{"compound": "bare Ru(0001) surface relative to amorphous SiO2 with 4.1 OH nm⁻²", "system": "initial uptake of bis(ethylcyclopentadienyl)ruthenium after the inhibitor 2,2,6,6-tetramethyl-3,5-heptanedione (enol) (100 Pa; a layer with a one-molecule gap in each cell wherever it stays), precursor at 10 Pa", "method": "transition-state theory on optB88-vdW//r2SCAN+rVV10 (no better than guessing on published processes)", "remark": "r2SCAN+rVV10 missed its lab check on sticking probabilities; first steps on ideal surfaces, not a film's selectivity; one patch of a glass that a learned potential made; the limits are for a further step that takes 1 s or no time; the slab has a lower form; this approach missed its lab check on selectivity; uptake on Ru(0001) is rough; uptake on SiO2 may be too low", "lower limit of log10 r_uptake(Ru(0001)) − log10 r_uptake(SiO2) at 250 °C": 6.4, "lower limit of log10 r_uptake(Ru(0001)) − log10 r_uptake(SiO2) at 350 °C": 5.7, "upper bound on log10 of the uptake-rate ratio, Ru(0001) to SiO2, at 250 °C": 10.6, "upper bound on log10 of the uptake-rate ratio, Ru(0001) to SiO2, at 350 °C": 11.3}